gaseous SbMe2Ph⁺, doublet, cation of: dimethyl(phenyl)antimony / ωB97X-D3(BJ) / q_Hirshfeld(Sb): 0.63 e / net Hirshfeld charge of each methyl (CH3) ligand: 0.09 e / Hirshfeld charge of the Ph ligand: 0.18 e / Hirshfeld ρ_s(Sb): 0.64 / Hirshfeld ρ_s per Me ligand: 0.1 / phenyl ligand spin population (Hirshfeld): 0.17
wurtzite Ga0.67Sc0.33N(0001) film sandwiched between two Rh(111) electrodes under short-circuit boundary conditions, 8 cation layers, ordered zigzag chains of the minority cation, mismatch taken up by straining the fcc Rh, abrupt interfaces, no domain walls / LDA on r2SCAN+rVV10 geometries (remark: not checked against measurements) / internal electric field along the film normal (positive along the polarization): 1.5 MV/cm
o-hafnium dioxide (Pca2_1, #29), F at the O position neighboring F at the O position, charge -1, spin 1/2, on the O site with 3 Hf at a mean 2.10 Å and the O site with 4 Hf at a mean 2.18 Å, about C1 symmetry, nucleus: Hf with 5 O at 2.10 to 2.21 Å and 2 F at 2.12 to 2.20 Å, 3.44 Å from the atom with the most spin / DFT-HSE06 (remark: hardly checked against measurements for such a metal; this charge is never the stable one; the electron may be partly the host's own; the orbital term is left out, and may be large; the isotropic part lacks core polarization) / Hf-177 isotropic HFCC: 46.6 MHz / ¹⁷⁷Hf anisotropic hyperfine parameter b (A∥ = a + 2b): -4.62 MHz
amorphous Ga-Zn-O with Ga:Zn = 1:1, O atom (bonded to 2 Ga and 1 Zn; 2.88 Å from the defect) at an O vacancy holding one H (charge +1; as H on metal; the missing O was bonded to 1 Ga and 2 Zn; nearest metals Zn at 1.7 Å, Zn at 2.0 Å, Ga at 2.9 Å, Ga at 3.0 Å and Ga at 3.4 Å) / DFT-r2SCAN (remark: such values missed their lab check; a learned potential made the glass) / C_Q(¹⁷O): -4.75 MHz / asymmetry parameter η of the electric field gradient tensor: 0.85
decomposition of surface-bound BHF2 to surface-bound BF2 and hydrogen adatom on Rh(111) / harmonic transition-state theory on rev-vdW-DF2 (remark: this method missed its lab check on barriers; no saddle, as the path falls straight to the products; a reactant or product has no intact minimum) / log₁₀(k_−1/s⁻¹), reverse step, per site with θ = 1 for each reacting adsorbate, T = 300 °C: 4.4
HCOOH* dissociation into HCO* and OH* on Mo(110) with 7.1 preadsorbed CO per nm², A = 1.12 nm² / harmonic transition-state theory on RPBE//rev-vdW-DF2 (remark: any barrier to entering the layer is left out) / log₁₀ of the reaction probability per gas-surface collision at 300 °C, without blocking by the layer: -4.7
Zr(NEtMe)4 adsorbed on α-cristobalite SiO2(101) with 4.9 F per nm², associative (non-dissociative) adsorption at 0.61 nm⁻² / HSE06-D3//r2SCAN+rVV10 (remark: not checked against measurements) / E_ads (negative for stable adsorption): -0.79 eV
germanium, Sb at a substitutional site neighboring B at a substitutional site, C3v-symmetric defect of charge 0, computed at the measured unit-cell dimensions / DFT-PBEsol / mean bond length d_B–Ge from the defect B to its 3 nearest Ge atoms (64-atom host supercell, 1×1×1 k-mesh): 2.129 angstrom
bare TiN film surface, (100) orientation, reaction SiHCl3 → SiHCl2* + Cl* (dissociative adsorption), surface supercell of 1.16 nm² / RPBE//r2SCAN+rVV10 (remark: not checked against measurements) / reactant adsorption energy (negative if bound): -0.21 eV / reaction energy relative to the separated reactants: -0.35 eV / energy of the product at the best site found, relative to the separated reactants: -0.98 eV
amorphous In-Zn-O with In:Zn = 2:1, O atom (bonded to 1 In and 3 Zn; 2.75 Å from the defect) at interstitial H (charge +1; as a hydroxyl; nearest metals Zn at 2.3 Å, Zn at 2.4 Å, In at 2.7 Å, Zn at 2.9 Å and In at 2.9 Å) / DFT-r2SCAN (remark: not checked against measurements; a learned potential made the glass; without the cell's charged background, about 0.2 eV higher per unit of positive charge; with the core hole its sign may differ) / initial-state contribution to the O 1s binding energy shift from the average over O atoms in the defect-free film: 0.02 eV / ΔE_B(O 1s, initial state) with respect to the same site in the defect-free cell: 0.07 eV
hafnon (hafnium(IV) silicate), Si antisite on the Hf site neighboring La at the Hf position, minimum-energy configuration at every charge state / DFT-r2SCAN (remark: not checked against measurements) / V_rel (q = -2, E_F = VBM): 21.0 Å3 / defect relaxation volume in charge state -2 at E_F = E_CBM: 13.1 Å3
Si(110) surface whose outermost atoms are each bonded to one terminal H, ordered monolayer of the alkyne C10H18 (Si-H* + R-C≡CH → Si-CH=CHR*, R = octyl), grafting density 3.19 molecules/nm², 2 per simulation cell / rev-vdW-DF2 (remark: not checked against measurements) / average reaction energy per adsorbate (uncoated surface and gas as reference, negative = favourable): -2.63 eV / area-normalized reaction energy with respect to the uncoated substrate and the vapor (negative values favorable): -8.4 eV/nm²